Relaxed structures from a DFT study of cyclo[CH(O)CHCHCHCH] adsorbed on Rh(100)

They can include metastable forms and reference structures, such as a clean host or a free molecule. Learned potentials proposed many of the starting structures, and made any amorphous part.

A slab (C5H5ORh80), relaxed in rev-vdW-DF2 with the first 48 atoms held:
91
Lattice="10.7803 0 0 0 10.7803 0 0 0 25" pbc="T T F"
Rh 0 0 6
Rh 2.695 0 6
Rh 5.39 0 6
Rh 8.085 0 6
Rh 0 2.695 6
Rh 2.695 2.695 6
Rh 5.39 2.695 6
Rh 8.085 2.695 6
Rh 0 5.39 6
Rh 2.695 5.39 6
Rh 5.39 5.39 6
Rh 8.085 5.39 6
Rh 0 8.085 6
Rh 2.695 8.085 6
Rh 5.39 8.085 6
Rh 8.085 8.085 6
Rh 1.347 1.347 7.906
Rh 4.043 1.347 7.906
Rh 6.738 1.347 7.906
Rh 9.433 1.347 7.906
Rh 1.347 4.043 7.906
Rh 4.043 4.043 7.906
Rh 6.738 4.043 7.906
Rh 9.433 4.043 7.906
Rh 1.347 6.738 7.906
Rh 4.043 6.738 7.906
Rh 6.738 6.738 7.906
Rh 9.433 6.738 7.906
Rh 1.347 9.433 7.906
Rh 4.043 9.433 7.906
Rh 6.738 9.433 7.906
Rh 9.433 9.433 7.906
Rh 0 0 9.811
Rh 2.695 0 9.811
Rh 5.39 0 9.811
Rh 8.085 0 9.811
Rh 0 2.695 9.811
Rh 2.695 2.695 9.811
Rh 5.39 2.695 9.811
Rh 8.085 2.695 9.811
Rh 0 5.39 9.811
Rh 2.695 5.39 9.811
Rh 5.39 5.39 9.811
Rh 8.085 5.39 9.811
Rh 0 8.085 9.811
Rh 2.695 8.085 9.811
Rh 5.39 8.085 9.811
Rh 8.085 8.085 9.811
Rh 1.342 1.346 11.729
Rh 4.041 1.349 11.722
Rh 6.751 1.338 11.739
Rh 9.431 1.326 11.746
Rh 1.346 4.043 11.726
Rh 4.045 4.043 11.719
Rh 6.737 4.043 11.723
Rh 9.434 4.043 11.725
Rh 1.342 6.739 11.729
Rh 4.041 6.736 11.722
Rh 6.751 6.748 11.739
Rh 9.431 6.759 11.746
Rh 4.035 9.433 11.728
Rh 6.739 9.433 11.738
Rh 9.444 9.433 11.742
Rh 1.348 9.433 11.752
Rh 5.378 0.007 13.539
Rh 0.004 2.705 13.544
Rh 2.697 2.704 13.548
Rh 8.084 2.709 13.549
Rh 0.004 5.38 13.544
Rh 2.697 5.381 13.548
Rh 8.084 5.377 13.549
Rh 5.378 8.078 13.539
Rh 2.722 0.018 13.554
Rh 8.073 0.051 13.627
Rh 5.388 2.698 13.552
Rh 5.388 5.387 13.552
Rh 8.073 8.034 13.627
Rh 2.722 8.067 13.554
Rh 0.003 0.036 13.692
Rh 0.004 8.05 13.692
O 8.161 9.432 15.172
C 0.84 8.695 15.629
C 0.84 10.171 15.629
C 10.267 8.233 15.736
C 10.267 10.632 15.736
H 1.712 8.119 15.954
C 9.354 9.433 15.975
H 1.712 10.747 15.954
H 10.004 0.818 16.173
H 10.005 7.267 16.173
H 9.004 9.433 17.029

A slab (C5H5ORh80), relaxed in rev-vdW-DF2 with the first 48 atoms held:
91
Lattice="10.7803 0 0 0 10.7803 0 0 0 25" pbc="T T F"
Rh 0 0 6
Rh 2.695 0 6
Rh 5.39 0 6
Rh 8.085 0 6
Rh 0 2.695 6
Rh 2.695 2.695 6
Rh 5.39 2.695 6
Rh 8.085 2.695 6
Rh 0 5.39 6
Rh 2.695 5.39 6
Rh 5.39 5.39 6
Rh 8.085 5.39 6
Rh 0 8.085 6
Rh 2.695 8.085 6
Rh 5.39 8.085 6
Rh 8.085 8.085 6
Rh 1.347 1.347 7.906
Rh 4.043 1.347 7.906
Rh 6.738 1.347 7.906
Rh 9.433 1.347 7.906
Rh 1.347 4.043 7.906
Rh 4.043 4.043 7.906
Rh 6.738 4.043 7.906
Rh 9.433 4.043 7.906
Rh 1.347 6.738 7.906
Rh 4.043 6.738 7.906
Rh 6.738 6.738 7.906
Rh 9.433 6.738 7.906
Rh 1.347 9.433 7.906
Rh 4.043 9.433 7.906
Rh 6.738 9.433 7.906
Rh 9.433 9.433 7.906
Rh 0 0 9.811
Rh 2.695 0 9.811
Rh 5.39 0 9.811
Rh 8.085 0 9.811
Rh 0 2.695 9.811
Rh 2.695 2.695 9.811
Rh 5.39 2.695 9.811
Rh 8.085 2.695 9.811
Rh 0 5.39 9.811
Rh 2.695 5.39 9.811
Rh 5.39 5.39 9.811
Rh 8.085 5.39 9.811
Rh 0 8.085 9.811
Rh 2.695 8.085 9.811
Rh 5.39 8.085 9.811
Rh 8.085 8.085 9.811
Rh 1.35 1.341 11.725
Rh 4.045 1.346 11.72
Rh 6.737 1.348 11.725
Rh 9.431 1.355 11.725
Rh 1.356 4.034 11.728
Rh 4.049 4.04 11.725
Rh 6.743 4.046 11.736
Rh 4.035 6.739 11.725
Rh 6.737 6.738 11.74
Rh 9.425 6.745 11.745
Rh 1.344 9.427 11.736
Rh 4.043 9.434 11.725
Rh 6.745 9.426 11.737
Rh 9.433 9.434 11.739
Rh 9.439 4.065 11.764
Rh 1.325 6.731 11.763
Rh 0.008 0 13.549
Rh 8.082 0.035 13.544
Rh 0.007 2.667 13.547
Rh 2.706 2.684 13.55
Rh 2.722 5.383 13.547
Rh 5.389 5.383 13.549
Rh 5.356 8.088 13.544
Rh 5.388 0.003 13.553
Rh 5.394 2.694 13.553
Rh 8.078 2.696 13.553
Rh 0.032 5.357 13.596
Rh 8.089 5.422 13.641
Rh 2.696 8.092 13.552
Rh 10.751 8.079 13.64
Rh 2.696 10.776 13.552
Rh 8.042 8.131 13.665
O 0.014 5.354 15.54
C 8.397 6.049 15.653
C 7.791 7.378 15.708
C 10.134 7.762 15.654
C 8.815 8.387 15.707
C 9.88 6.282 16.029
H 6.768 7.552 16.049
H 8.657 9.417 16.036
H 7.888 5.226 16.176
H 0.186 8.254 16.179
H 9.937 6.223 17.144

A slab (C5H5ORh80), relaxed in rev-vdW-DF2 with the first 48 atoms held:
91
Lattice="10.7803 0 0 0 10.7803 0 0 0 25" pbc="T T F"
Rh 0 0 6
Rh 2.695 0 6
Rh 5.39 0 6
Rh 8.085 0 6
Rh 0 2.695 6
Rh 2.695 2.695 6
Rh 5.39 2.695 6
Rh 8.085 2.695 6
Rh 0 5.39 6
Rh 2.695 5.39 6
Rh 5.39 5.39 6
Rh 8.085 5.39 6
Rh 0 8.085 6
Rh 2.695 8.085 6
Rh 5.39 8.085 6
Rh 8.085 8.085 6
Rh 1.347 1.347 7.906
Rh 4.043 1.347 7.906
Rh 6.738 1.347 7.906
Rh 9.433 1.347 7.906
Rh 1.347 4.043 7.906
Rh 4.043 4.043 7.906
Rh 6.738 4.043 7.906
Rh 9.433 4.043 7.906
Rh 1.347 6.738 7.906
Rh 4.043 6.738 7.906
Rh 6.738 6.738 7.906
Rh 9.433 6.738 7.906
Rh 1.347 9.433 7.906
Rh 4.043 9.433 7.906
Rh 6.738 9.433 7.906
Rh 9.433 9.433 7.906
Rh 0 0 9.811
Rh 2.695 0 9.811
Rh 5.39 0 9.811
Rh 8.085 0 9.811
Rh 0 2.695 9.811
Rh 2.695 2.695 9.811
Rh 5.39 2.695 9.811
Rh 8.085 2.695 9.811
Rh 0 5.39 9.811
Rh 2.695 5.39 9.811
Rh 5.39 5.39 9.811
Rh 8.085 5.39 9.811
Rh 0 8.085 9.811
Rh 2.695 8.085 9.811
Rh 5.39 8.085 9.811
Rh 8.085 8.085 9.811
Rh 1.337 1.339 11.737
Rh 6.735 1.347 11.717
Rh 9.431 1.324 11.745
Rh 4.035 1.352 11.717
Rh 1.347 4.032 11.722
Rh 4.045 4.04 11.719
Rh 9.434 4.041 11.724
Rh 6.737 4.05 11.724
Rh 1.344 6.735 11.723
Rh 4.049 6.733 11.718
Rh 6.751 6.746 11.74
Rh 1.339 9.437 11.748
Rh 4.045 9.433 11.721
Rh 9.43 9.421 11.748
Rh 9.424 6.751 11.761
Rh 6.747 9.422 11.752
Rh 2.696 0.007 13.548
Rh 5.357 0.017 13.533
Rh 5.384 2.701 13.548
Rh 8.081 2.715 13.541
Rh 0.015 5.344 13.537
Rh 2.702 5.382 13.544
Rh 8.08 5.37 13.549
Rh 2.74 8.075 13.53
Rh 5.375 8.075 13.546
Rh 8.056 0.124 13.592
Rh 0.005 2.688 13.554
Rh 2.692 2.694 13.551
Rh 5.387 5.389 13.552
Rh 0.073 8.028 13.647
Rh 10.726 10.744 13.666
Rh 8.107 7.984 13.796
O 7.797 9.607 15.113
C 10.264 10.012 15.648
C 10.608 7.644 15.721
C 9.167 7.837 15.732
C 0.467 8.936 15.676
H 1.518 9.1 15.923
C 8.919 9.322 15.966
H 0.324 6.733 16.062
H 10.485 0.153 16.203
H 8.527 7.106 16.238
H 8.621 9.566 17.006
